First-principles data

Crystal & Case & Theory & Remark & Result \\
\hline
a-SiO$_{2}$, surface OH number density = 4.1 per nm² & etch step (*O)2SiF2 + HCl(g) → (*O)SiClF2 + *OH (HCl breaking the Si-O back bond), initial Si site coordination: 2 F at 1.58/1.58 Å + 2 O at 1.59/1.61 Å, A$_{cell}$ = 1.45 nm² & ωB97M-V//r2SCAN+rVV10 with a CCSD(T) cluster correction & not checked against measurements; one patch of a glass that a learned potential made; one site of one small amorphous model; the reference surface relaxed to a lower form; the surface is metastable, as it has a lower form & adsorption energy of the reactant in the initial state, negative when bound -0.31 eV; energy of the product relative to the separated reactants 0.33 eV \\
H-covered Si(001)-2×1, strained by +1.5% in its plane & reaction Si2H6(g) + H* → SiH3* + SiH4(g) (exchange with a surface group; the molecule's Si atom gives one of its own H atoms to the leaving group, and takes the surface's) at a surface Si atom, 2.44 nm² cell & ωB97M-V//r2SCAN+rVV10 with a CCSD(T) cluster correction & not checked against measurements & ΔE$_{ads}$ before reaction (negative if bound) -0.49 eV; net reaction energy including product desorption, from separated reactants to separated products -0.34 eV; reaction energy from separated reactants to adsorbed products, before desorption -0.54 eV; E$_{des}$ of the gaseous product 0.20 eV \\